Computed values

transition-state theory on rev-vdW-DF2//r2SCAN+rVV10 (no better than guessing on published processes) predicts that the initial uptake of Si2H6 with no inhibitor on Si(110), with one H on each top Si atom versus amorphous SiO2 with 4.1 OH per nm² (precursor supplied at 10 Pa) (remark: this method missed its lab check on sticking probabilities; first steps on ideal surfaces, not a film's selectivity; one patch of a glass that a learned potential made; the slab has a lower form; this approach missed its lab check on selectivity) has a log10 of the uptake rate on H-terminated Si(110) over that on SiO2 (400 °C) of -7.3, a log10 of the uptake rate on H-terminated Si(110) over that on SiO2 (500 °C) of -6.2 and a log10 of the uptake rate on H-terminated Si(110) over that on SiO2 (600 °C) of -5.3.